First-principles data

At the DD-PBE0 on HSE06 geometries level, Ir in an interstitial position in 4H-carborundum (4H polytype, charge 0, spin 1/2, about C1 symmetry, nucleus: C with 4 Si at 1.88 to 1.90 Å, 3.01 Å from the atom with the most spin) shows a ¹³C Fermi contact term a of 22.2 MHz, an axial component b of the carbon-13 hyperfine tensor (A∥ = a + 2b) of 2.64 MHz and a Voronoi spin population of the atom of 0.028 electrons.

At the PBEsol on HSE06 geometries level, the C-As pair (C(i)–As(C)) in cubic diamond (carbon) (charge 0, spin 1/2, about Cs symmetry, nucleus: C with 4 C at 1.38 to 1.55 Å, 1.38 Å from the atom with the most spin) (remark: its atoms moved far from the named sites) shows a ¹³C Fermi contact term a of -17.6 MHz, an axial component b of the carbon-13 hyperfine tensor (A∥ = a + 2b) of -1.92 MHz and a Voronoi spin population of the atom of 0.011 electrons.